DFT results

[r²SCAN] Cu, +2.25% biaxial strain parallel to (001), zero out-of-plane strain: resistivity from phonons at 300 K (in the basal plane) = 1.951 μΩ cm, resistivity from phonons at 300 K (along c) = 1.961 μΩ cm, electron-phonon coupling constant λ = 0.140, electrons' mean free path at 300 K = 35.74 nm [measured: unstrained Cu (Fm-3m): resistivity 1.75 μΩ cm (not hard-drawn), electron–phonon coupling constant 0.08 (femtosecond pump-probe reflectivity); unstrained Cu (fcc, Fm-3m): resistivity 1.7 μΩ cm (298 K)]
[GGA-PBEsol] Nb2C (P-3m1): resistivity from phonons at 300 K (in the basal plane) = 35.36 μΩ cm, resistivity from phonons at 300 K (along c) = 33.55 μΩ cm, electron-phonon coupling constant λ = 0.397, electrons' mean free path at 300 K = 7.180 nm [measured: Nb2C (hcp, P63/mmc): resistivity 65 μΩ cm (298 K)]